Simulation summary

## amorphous SiO<sub>2</sub> film surface with an areal OH density of 4.1/nm², reaction [CH3O3S]* + Hf(NMe2)4 → NMe2* + [CH3O3S]Hf(NMe2)3 (Hf(NMe2)4 = tetrakis(dimethylamido)hafnium) at a full inhibitor layer of methanesulfonic acid (bound by MeSO3H + OH* → CH3SO3* + H2O; 3.4 per nm²), at a gas pressure of 10 Pa, in a 1.45 nm² simulation cell
transition-state theory on r²SCAN+rVV10 results
remark: not checked against measurements; one patch of a glass that a learned potential made; the separated products may be too high; the slab has a lower form; with estimated vibrations
Arrhenius activation energy of desorption of the gaseous product (250 °C): 0.84 eV
log10 of the prefactor of desorption of the gaseous product in s⁻¹ (250 °C): 21.1
log10 of the rate constant of desorption of the gaseous product in s⁻¹ (250 °C): 13.0